{"formula": "Mg2Rh2Ge", "sg": "P4/mbm", "xc": "r2SCAN", "electric field gradient Vzz at Ge [×10²¹ V/m²]": 16.8, "asymmetry parameter η of the Ge EFG tensor": 0.00, "magnitude of e²qQ/h at the Ge site [MHz]": 79.7, "highest ν_NQR(Ge) [MHz]": 13.3}
{"formula": "monoclinic Ba2MnRuO6", "sg": "C2/m", "xc": "r²SCAN+U", "theoretical Eg [eV]": 0.34}
{"formula": "monoclinic Ag3InGa8Se14", "sg": "Cm", "xc": "HSE06", "theoretical direct band gap [eV]": 2.62, "theoretical band gap including spin-orbit coupling [eV]": 2.48}
{"formula": "monoclinic CaFe3N3", "sg": "P2_1/m", "xc": "r2SCAN", "DOS effective mass md* of the conduction band [mₑ]": 8.3, "effective density of states in the conduction band at room temperature [per cm³]": 6e+20, "splitting between the lowest CB and the next like-spin CB [eV]": 0.05, "hole effective mass [mₑ]": 1.9, "hole DOS mass mdh [mₑ]": 4.0, "effective density of states at the valence band edge at room temperature [per cm³]": 2e+20}